Simulation summary

silanol-terminated SiO2 (α-cristobalite, (101) face) with 4.9 single ≡Si–OH sites per nm², O atom (in C9H17HfN2O3; bonded to C and O) of the adsorbed product of the step O-Hf(C5H5)(NMe2)2* + O3 → O-Hf(NMe2)2(C5H5O3)* (earlier: HfCp(NMe2)3 binds at O-H and loses NMe2 as HNMe2), coverage 0.61 per nm² by r2SCAN on r2SCAN+rVV10 geometries (remark: the product may have lower forms; less sure, as electrons probably drifted into a level that the hole pulls down) → Bader charge of O (with the core hole, counting its charge) -0.32 e, adsorbate's gain of Bader electrons with the core hole (which overstates the charge transfer) 0.08